Calculated properties

At the HSE level, a slab cut parallel to the (100) plane of Ta₂WMn (approximately 9 Å thick, {110} in cubic notation, with iron replacing the outermost manganese) shows a theoretical bandgap energy of 0.00 eV.

According to TM, Ru substituting for Co in Mn2CoAl (space group F-43m) (1 in 8) (remark: doubtful: the moment doesn't fit the electron count, so bands are partly filled on this k-mesh) has a total spin magnetic moment of the cell of 59.47 Bohr magnetons and a maximum local spin moment of 3.341 Bohr magnetons.

At the TM level, Hf₃In (space group P6₃/mmc) shows an average volume per atom of 21.2 Å^3/atom.

According to BEEF-vdW, Pt₄Bi₃SbSe₄ (space group Cm) has an average volume per atom of 24.7 Å^3/atom.

According to SCAN+rVV10, Cd4FeOSe4 (space group I-4) (remark: doubtful: the run may have ended in a false, metastable or unconverged electronic or spin state) has a density of states within about 0.4 eV of the Fermi energy of 0.283 states/eV per atom and a spin polarisation near the Fermi level of -96.72 %.

According to GGA-PBEsol, a slab cut parallel to the (100) plane of CaMg₂Cu₄ (approximately 8 Å thick, indexed in the ordered unit cell, with Ag on the outermost Cu sites) has an electron work function of 4.14 eV.

According to GGA-PBEsol, Cd5ZnS4Se2 (space group Pmm2) has an average volume per atom of 24.9 Å^3/atom.

At the HSE level, Ca₂PtAu (space group Amm2) shows a density of states within about 0.2 eV of the Fermi energy of 0.287 states/eV per atom and an average electron speed at the Fermi level of 8.332 10⁵ m/s.